compound  space group  functional  energy of formation [eV per atom]
ThSnI6  P-31c  r2SCAN+rVV10  -1.07